First-principles data

PET-OMat-S+D3(BJ) (machine-learned potential) run on HfNI (R-3m, rhombohedral), atomically thin sheet, 2-layer stack finished: cleavage energy = 0.38 J/m2
r²SCAN run on Si5Ge4Sn (Imm2) finished: unit cell dimension a = 3.985 Å, cell length b = 3.989 Å, cell parameter along the c axis = 28.25 Å
GGA-PBEsol run on m-HfO2, (001) facet, t_film = 7.8 Å finished: valence band maximum below the vacuum level = 7.25 eV
HSE06@PBE run on hexagonal La2O3, (11-20) facet, t_film = 9.8 Å finished: conduction band minimum below the vacuum level = 0.95 eV; vs measured: La2O3 (P-3m1): electron affinity = 1.9 eV
GGA-PBEsol run on Si3CGe2 (I-4m2), (100) surface, 7.2 Å film finished: mean nearest-neighbor separation = 2.141 Å, film thickness t from the outermost nuclear positions = 6.340 Å, min. internuclear distance = 1.848 Å
GGA-PBE run on B31 NiSi finished: D(E) averaged from about 0.2 eV below to about 0.2 eV above EF = 0.245 states/eV per atom
GGA-PBEsol run on Fe2PtNi (Pmmm), (110) surface, 6.4 Å film finished: electron work function = 5.12 eV
mBJ run on Hf3Mg2O8 (P6_3mc, hexagonal), point defect In_Mg (4-fold site), substituted fraction x = 1/4 (remark: doubtful) finished: M_tot per cell = 1 Bohr magnetons, maximum site-projected spin moment = 0.484 Bohr magnetons
r²SCAN run on ZnHg2Te3 (P1, triclinic) finished: unit cell dimension a = 4.526 Å, cell length b = 7.873 Å, cell parameter along the c axis = 11.99 Å
r2SCAN+rVV10 run on InBP2 (R3m, rhombohedral), (11-20) facet, t_film = 7.3 Å finished: conduction band minimum below the vacuum level = 4.41 eV
GGA-PBEsol run on S-Al2CuMg, (001) facet, t_film = 10.7 Å finished: mean nearest-neighbor separation = 2.520 Å, film thickness t from the outermost nuclear positions = 9.772 Å, min. internuclear distance = 2.453 Å
GGA-PBEsol run on In2Cu2AuNi (P3m1, trigonal), (11-20) facet, t_film = 6.6 Å finished: mean nearest-neighbor separation = 2.626 Å, film thickness t from the outermost nuclear positions = 4.857 Å, min. internuclear distance = 2.547 Å
GGA-PBE run on SrAgN (P4_2/mmc, tetragonal), point defect O_N, substituted fraction x = 1/8 finished: unit cell dimension a = 4.122 Å, cell parameter along the c axis = 7.187 Å, avg. dopant–NN distance (2 neighbors) = 2.110 Å, volumetric strain based on volume per atom = 0.752 %
GGA-PBE run on ScInS3 (P6_3/mmc, hexagonal), point defect V_Sc^{×}, periodic cell with 30 atoms finished: average displacement of first-nearest-neighbor atoms away from the defect site = -0.074 Å, max. displacement of host atoms = 0.130 Å
rigid-ion Morse (force field) run on Sn3Mg2O8 (C2/m, monoclinic), (100) facet, t_film = 9.9 Å finished: γ_surf = 0.59 J/m2
RPBE run on scheelite-type WBaO4 (I4_1/a, tetragonal) finished: theoretical widest band gap in the vicinity of the Fermi level = 4.516 eV, theoretical highest occupied to lowest unoccupied eigenvalue gap = 4.516 eV
PET-OMAD-S (machine-learned potential) run on AgAu4Y (F-43m, cubic), point defect Ag_Y^{×}, 24-atom cell, chemical potentials of the pure elements finished: defect formation energy = 2.94 eV
r²SCAN run on Mo2Nb (P-3m1, trigonal), point defect Nb_Mo^{×}, periodic cell with 27 atoms finished: D(E) averaged from about 0.4 eV below to about 0.4 eV above EF = 0.545 states/eV per atom
GGA-PBE run on Al2RhLi (I4/mmm, tetragonal), point defect Al_Li^{×}, (001)-oriented, in-plane biaxial strain of +2%, supercell size 32 atoms finished: D(E) averaged from about 0.4 eV below to about 0.4 eV above EF = 0.357 states/eV per atom
GGA-PBE run on Ga4Ru3 (C2/m, monoclinic), at a (100) biaxial strain of -0.5% finished: D(E) averaged from about 0.4 eV below to about 0.4 eV above EF = 0.716 states/eV per atom
LDA run on TiMoN (I-4m2), (100) surface, 8.5 Å film finished: D(E) averaged from about 0.2 eV below to about 0.2 eV above EF = 0.759 states/eV per atom
optB88-vdW run on SnZrTiSiO8 (P-1, triclinic) (remark: doubtful: the cell and its end members may not have kept one structure) finished: enthalpy of mixing ΔH_mix from the C2/m end members TiSn2SiO8 and TiZr2SiO8 = 12.52 meV/atom
GGA-PBEsol run on monoclinic TiO finished: min. internuclear distance = 1.973 Å
GGA-PBEsol run on Co2Nb (Fd-3m, cubic), vanadium dopant on a Nb site, substituted fraction x = 1/8 finished: D(E) averaged from about 0.4 eV below to about 0.4 eV above EF = 1.528 states/eV per atom, spin polarization around the Fermi energy = 1.14 %, maximum site-projected spin moment = 0.561 Bohr magnetons
LDA run on TlF-I (P4/nmm), sheet, 4 layers finished: conduction band minimum below the vacuum level = 3.05 eV
HSE06@PBE run on HgMgBr4, atomically thin sheet finished: valence band maximum below the vacuum level = 7.78 eV
BLYP run on α-PbO2-type SnO2 (Pbcn, orthorhombic), point defect In_Sn, substituted fraction x = 1/8 finished: M_tot per cell = 1 Bohr magnetons, maximum site-projected spin moment = 0.100 Bohr magnetons
LDA run on BiPdSb (P-1, triclinic) finished: average volume per atom = 23.4 Å3/atom
RPBE+D3(BJ) run on InAs, thin film exposing the (110) face, ~9 Å thick finished: conduction band minimum below the vacuum level = 3.90 eV
GGA-PBEsol run on β-Ga2Se3 (Cc, monoclinic), point defect H_i^{×}, supercell size: 30 atoms, chemical potential limit: Se-rich (remark: doubtful: it includes the strain energy of another functional's geometry) finished: defect formation energy = 0.99 eV
GGA-PBE run on fluorite-type CuAl2 finished: D(E) averaged from about 0.4 eV below to about 0.4 eV above EF = 0.272 states/eV per atom
GGA-PBEsol run on CaCl2, thin film exposing the (001) face, approx. thickness 10 Å, Ba instead of the outermost Ca finished: valence band maximum below the vacuum level = 5.38 eV